r²SCAN+rVV10 on rescaled r²SCAN geometries gives bromine trapped by the silicon vacancy in ruthenium silicide RuSi in Pm-3m (remark: not checked against measurements; the small cell strains the interstitial, raising its energy) a log10 of the vacancy-to-host-atom ratio at which half of the bromine is trapped at 100 °C of -82.0, a log10 of the vacancy-to-host-atom ratio at which half of the bromine is trapped at 400 °C of -45.3 and a log10 of the vacancy-to-host-atom ratio at which half of the bromine is trapped at 800 °C of -28.1.